alpha-GeTe, (11-20)-plane biaxial strain: -0.8%
functional: PBEsol
lattice constant a: 4.141 Å
lattice constant c: 10.41 Å
density: 6.416 g/cm³
mean distance to the nearest neighbour: 2.818 Å
shortest distance from Ge to its first shell of neighbours: 2.818 Å
longest distance from Ge to its first shell of neighbours: 3.115 Å
experiment: unstrained GeTe (R3m): density 6.19 g/cm³ (298 K); unstrained GeTe (rhombohedrally distorted NaCl type, R3m): a = 4.19, c = 10.6 Å